{"formula": "monoclinic ZrO2", "sg": "P21/c", "case": "Ag on Zr's site, net spin 0 μB at charge -1 and 1 μB at charge -2", "xc": "DFT-HSE06", "remark": "the host also self-traps holes; such barriers missed their lab check, and real ones can be far lower", "classical hole-capture energy barrier from the crossing of the configuration-coordinate curves, initial charge -2 [eV]": 0.24, "Marcus barrier height for hole trapping at the defect with charge -2 [eV]": 0.16}
{"formula": "monoclinic gallium oxide", "case": "S_O, O sublattice position coordinated by 3 Ga atoms, mean separation 1.91 Å, total spin magnetization 1 μB (charge state +1), 0 μB (charge state 0)", "xc": "DFT-r2SCAN", "remark": "one charge is never the lowest (negative U); such barriers missed their lab check, and real ones can be far lower", "classical electron capture barrier at charge +1 from the configuration coordinate diagram [eV]": 0.82}
{"formula": "ordered Hf₀.₅Zr₀.₅O₂", "sg": "Pc, No. 7", "case": "Nᵢ, spin state with total moment 0 μB for defect charge +3 and 1 μB for defect charge +2, metastable form of the defect at charge +2", "xc": "DD-r2SCAN", "remark": "the carrier changes its orbital on the way; one vibration describes it poorly; the host also self-traps holes; such barriers missed their lab check, and real ones can be far lower", "classical hole-capture energy barrier from the crossing of the configuration-coordinate curves, initial charge +2 [eV]": 0.01}
{"formula": "wurtzite aluminum nitride", "case": "Sb_N, total spin moment of 2 μB in the +2 charge state and 1 μB in the +1 charge state", "xc": "DFT-HSE06", "remark": "the spin is unsure; from an extrapolated curve; such barriers missed their lab check, and real ones can be far lower", "classical hole-capture energy barrier from the crossing of the configuration-coordinate curves, initial charge +1 [eV]": 0.25}